Computed values

Within HSE, Na3Ca2BiO6 (No. 70) is found to have a calculated bandgap energy of 3.44 eV.
The (10-10) surface plane of Sc3NiAu2 (No. 164) (12.1 Å film) was studied in HSEsol, where its calculated bandgap energy equals 0.00 eV.
The (010) surface plane of Sc6IrAg5 (No. 65) (21.4 Å film) was studied in HSE, where its calculated bandgap energy equals 0.00 eV.
Within DFT-LDA, the (0001) surface plane of Sc2Te3 (No. 167) (13.2 Å film) is found to have a calculated bandgap energy of 0.43 eV.
Within HSE, Hf2Ni3CuAl2 (No. 156) is found to have a calculated bandgap energy of 0.00 eV.
Within HISS+SOC, tetragonal zircon BiVO4 is found to have a calculated bandgap energy of 4.05 eV.
The (100) surface of Ca2MgPAs (Cmc21) (8.4 Å film) was studied in HSE, where its calculated bandgap energy equals 1.21 eV.
Within HSE, the (100) surface plane of CaO2 (No. 33) (7.0 Å film) is found to have a calculated bandgap energy of 4.10 eV.